DFT results

WC predicts that Ti3Nb2C4 (C2/m) has an electronic DOS in a window of about ±0.2 eV centered on the Fermi energy of 0.359 states/eV per atom.
r²SCAN gives CaPdSi3 (Cmmm) an average volume per atom of 18 Å^3/atom.
TASK predicts that NaSrRhF6 (P312) (+1.6% biaxial strain in the (0001) plane) (remark: doubtful) has an electron effective mass of 6.61 mₑ.
HLE16 predicts that beta-Li3N (P63/mmc) (+3% shear strain between [11-20] and [1-100]) has an electron effective mass of 0.43 mₑ.
PBEsol gives Ba2AlSnAs (P21/m) an average volume per atom of 35 Å^3/atom.
TASK gives Al5N3As2 (C2) (remark: doubtful) a mh* (harmonic average over directions) of 1.578 mₑ.
PET-OMat-S (machine-learned potential) gives Sc2Rh4ZnIn (R-3m) a minimum optical phonon frequency ω_min at the Γ point (imaginary modes negative) of 99.31 1/cm.
PBEsol predicts that LaLuSc2Se6 (P3m1) (uniaxially strained by -4.5% along [1-100], zero transverse strain) (remark: doubtful) has an electron effective mass of 0.39 mₑ.
PBEsol predicts that Fe5GaSn2 (I4/mmm) (remark: doubtful) has a magnetocrystalline anisotropy energy (MAE, easy axis positive) of -0.160 meV/atom and a Ku of -1.952 MJ/m³.
r²SCAN predicts that Pb4Fe3O8I (P4/mmm) (at 3 GPa) has an average volume per atom of 15 Å^3/atom.
TM gives AgGaSTe (R3m) (remark: doubtful: it includes the strain energy of another functional's geometry) a heat of formation of -0.1 eV per atom.
PBEsol predicts that Hf3Pt2NiGe3 (P3m1) has a heat of formation of -0.9 eV per atom.
r²SCAN gives CrWCo10 (Cm) (remark: doubtful: it includes the strain energy of another functional's geometry) a heat of formation of 0.2 eV per atom.
PBEsol predicts that Cs2NaScCl6 (P4/mmm) (ordered P4/mmm structure with 67% unlike-atom pairs) has an average volume per atom of 28 Å^3/atom.
vdW-DF-C09 gives Mg2NbO3 (C2/m) (remark: doubtful: a missing or small moment may come from starting with too little spin, or none) an electronic DOS in a window of about ±0.4 eV centered on the Fermi energy of 0.334 states/eV per atom.
r²SCAN gives Zn3Hg3S4Te2 (P3m1) a density ρ of 6.390 g cm⁻³, an average nearest-neighbor distance ⟨dNN⟩ of 2.490 Å, a unit-cell parameter a of 4.117 Å, a lattice parameter c of 20.91 Å and a mean Zn-site bond distance (CN = 4) of 2.481 Å.
r²SCAN predicts that Ga2Al2B3As7 (R3m) has an average volume per atom of 19 Å^3/atom.
revTPSS gives La5CoSn (P4/mmm) (-1.2% isotropic strain within the (001) plane) a calculated energy band gap of 0.0 eV.
rMS-RPBEl gives FeCoPtPd (Pmmm) an electronic DOS in a window of about ±0.2 eV centered on the Fermi energy of 0.428 states/eV per atom, a Fermi velocity averaged over the Fermi surface of 5.219 10⁵ m/s, a degree of spin polarisation around EF of -15.76 % and a maximum site-projected spin moment of 3.192 Bohr magnetons.
evGW@r²SCAN predicts that CSe2 (Cmce) has a calculated energy band gap of 5.3 eV.
HSE06 gives Y2TaN3O (Immm) (pressurized to 5 GPa) a calculated energy band gap of 1.2 eV.
PBEsol predicts that cubic Pb2ScTaO6 has a heat of formation of -2.4 eV per atom.
TASK gives PtN2O2 (R-3m) a threshold energy for strong absorption (10 per micrometer) of 2.763 eV, a power reflection coefficient at 589 nm of 17.88 %, a refractive index n (λ = 589 nm) of 2.465, an extinction coefficient at 589 nm of 0.000, a refractive index n (λ = 193 nm) of 1.123 and an extinction coefficient at 193 nm of 0.604.
r²SCAN gives InGa2 (I4/mmm) (remark: doubtful: the k-mesh, or the interpolation on it, may be too coarse) an average volume per atom of 21 Å^3/atom.